{"compound": "corundum-type V2O3", "space_group": "R-3c", "system": "In substituting for V, 1 in 16", "method": "r2SCAN", "unit cell dimension a [Å]": 5.012, "lattice constant c [Å]": 14.02, "mean distance between the dopant and its 6 nearest neighbours [Å]": 2.151, "per-atom volume change ΔV/V0 [%]": 1.605}
{"compound": "t-lanthanum orthovanadate", "system": "point defect Ce_V, 1 out of 6", "method": "PBEsol", "unit cell dimension a [Å]": 7.443, "lattice constant c [Å]": 6.655, "mean distance between the dopant and its 4 nearest neighbours [Å]": 2.018, "per-atom volume change ΔV/V0 [%]": 2.868}
{"compound": "Ga₃SeS₂", "system": "point defect Pb_Ga (site 4 of 6) in a sheet, 1 out of 18", "method": "r2SCAN", "unit cell dimension a [Å]": 3.721, "b-axis length [Å]": 19.08, "thickness d from the bottommost to the topmost atom [Å]": 4.898, "mean distance between the dopant and its 4 nearest neighbours [Å]": 2.721, "ΔA_atom/A_atom [%]": 1.912}
{"compound": "Zr₃Au₂In", "space_group": "P4/mmm", "method": "r2SCAN", "unit cell dimension a [Å]": 3.139, "lattice constant c [Å]": 12.39}
{"compound": "monoclinic silver(I) carbonate", "system": "point defect Lu_Ag, 1 out of 12", "method": "r2SCAN", "unit cell dimension a [Å]": 3.194, "b-axis length [Å]": 9.760, "lattice constant c [Å]": 5.132, "mean distance between the dopant and its 3 nearest neighbours [Å]": 2.133, "per-atom volume change ΔV/V0 [%]": 5.585}
{"compound": "FeNi3B2", "space_group": "C2", "system": "Zn substituting for Ni (next to 4 B, 4 Fe and 7 Ni), 5.56% Zn", "method": "PBEsol", "unit cell dimension a [Å]": 6.503, "b-axis length [Å]": 4.954, "lattice constant c [Å]": 6.519, "mean distance between the dopant and its 15 nearest neighbours [Å]": 2.485, "per-atom volume change ΔV/V0 [%]": 0.846}
{"compound": "Al₆C₃N₂", "space_group": "R-3m", "system": "point defect Be_Al (next to 1 N), 1 out of 24", "method": "r2SCAN", "unit cell dimension a [Å]": 3.249, "lattice constant c [Å]": 39.91, "mean nearest-neighbor distance dNN of the dopant site [Å]": 1.653, "per-atom volume change ΔV/V0 [%]": -1.296}
{"compound": "Y₂Cu₄SnGe₃", "space_group": "C222", "method": "PBEsol", "unit cell dimension a [Å]": 5.774, "b-axis length [Å]": 5.786, "lattice constant c [Å]": 10.32}
{"compound": "Ti₂CrCoPt₂Al₂", "space_group": "P-4m2", "method": "r2SCAN", "remark": "doubtful", "unit cell dimension a [Å]": 4.276, "lattice constant c [Å]": 6.102}
{"compound": "Ga₈PAs₆Sb", "space_group": "Pm", "method": "r2SCAN", "unit cell dimension a [Å]": 6.985, "b-axis length [Å]": 4.031, "lattice constant c [Å]": 13.36}
{"compound": "SnGe", "space_group": "P63mc", "method": "r2SCAN", "unit cell dimension a [Å]": 4.318, "lattice constant c [Å]": 7.120, "D_calc [g/cc]": 5.529, "mean nearest-neighbour (NN) spacing [Å]": 2.649, "closest contact distance among atoms other than hydrogen [Å]": 2.649}
{"compound": "chalcopyrite cadmium germanium diarsenide", "system": "point defect Fe_Ge, 1 out of 8", "method": "r2SCAN", "unit cell dimension a [Å]": 5.955, "lattice constant c [Å]": 11.36, "mean distance between the dopant and its 4 nearest neighbours [Å]": 2.385, "per-atom volume change ΔV/V0 [%]": -0.505}
{"compound": "Sc₅CoGa₄", "space_group": "P4/mmm", "method": "r2SCAN", "unit cell dimension a [Å]": 3.256, "lattice constant c [Å]": 17.06, "D_calc [g/cc]": 5.167, "mean nearest-neighbour (NN) spacing [Å]": 2.851, "shortest interatomic contact [Å]": 2.751}
{"compound": "MgAgAs-type TiPtGe", "system": "point defect Na_Pt, 1 out of 8", "method": "r2SCAN", "unit cell dimension a [Å]": 5.979, "mean distance between the dopant and its 8 nearest neighbours [Å]": 2.632, "per-atom volume change ΔV/V0 [%]": 1.518}
{"compound": "AlN", "space_group": "F-43m", "system": "Te substituting for Al, 1 in 27", "method": "r2SCAN", "unit cell dimension a [Å]": 4.407, "mean distance between the dopant and its 4 nearest neighbours [Å]": 2.202, "per-atom volume change ΔV/V0 [%]": 2.558}
{"compound": "B1 scandium monosulphide", "method": "r2SCAN", "unit cell dimension a [Å]": 5.208, "observed": "a = 5.165 Å (NaCl type)"}